First-principles data

According to r²SCAN+rVV10, Mn2AlGe [I4mm, no. 107] (uniaxial strain ∥ [110]: +2%, transverse dimensions constant) (remark: doubtful: the average over energy may be far from the value at the Fermi level itself, and can even change the other way) has an electronic DOS in a window of about ±0.2 eV centered on the Fermi energy of 0.600 states/eV per atom.